| Formula | Space group | Case | Theory | Result |
|---|---|---|---|---|
| YAgSeS | No. 156 | - | r2SCAN+SOC | theoretical bandgap 2.03 eV |
| hexagonal zinc telluride | No. 186 | +5.4% shear deformation between [1-100] and [11-20] | CHGNet 0.3.0 (machine-learned potential) | total energy per atom referenced to zero strain 1.926 meV per atom; shear stress τ 0.379 GPa |